Simulation summary

Q: What does r2SCAN+rVV10 give for GaPZr4 (space group P4/mcc)?
A: The heat of formation is -0.88 eV/atom.

Task: estimate the r2SCAN result for Ag3S4Ta (space group P-43m).
Answer: heat of formation -0.58 eV/atom

Task: estimate the r2SCAN+rVV10 result for spinel MgSc2Se4.
Answer: heat of formation -1.83 eV/atom

Q: What does r2SCAN give for LiMn3O6 (space group I41/amd)?
A: The heat of formation is -2.09 eV/atom.

Task: estimate the r2SCAN result for U2Fe2Sn (space group P4/mbm).
Answer: heat of formation -0.01 eV/atom

Q: What does r2SCANh give for BiSc7Al24N32 (space group Cm) (no spin)?
A: The heat of formation is -1.47 eV/atom.

Q: What does r2SCAN+rVV10 give for Ba3O4Zn (space group Pnma)?
A: The heat of formation is -2.52 eV/atom.

Q: What does r2SCAN+rVV10 give for Cs2BH4 (space group P21/m)?
A: The heat of formation is -0.38 eV/atom.